DFT results

crystal	system	theory	remark	+6/0 CTL referenced to the VBM of amorphous InGaZnO4 [eV]
substitutional nitrogen (N_O) with additional hydrogen near the a-SiO2/a-InGaZnO4 heterointerface	3.0 Å from interface 1 on the amorphous InGaZnO4 side	HISS	one site in one model; the glass itself may hold the carrier; the passivant doesn't stay bonded at the defect; includes a wider rearrangement of the stack; an unsure charge correction; the same calculation in HSE06 missed its lab check	2.73